Cd₃HgS₂Se₂ [Pmm2], -1.5% biaxial strain in the (100) plane
functional: PBE+D3(BJ)
hole effective mass (harmonic mean over directions): 0.155 mₑ
E(ε) − E(0): 2.857 meV/atom
mean in-plane normal stress in the tension-positive convention: -1.107 GPa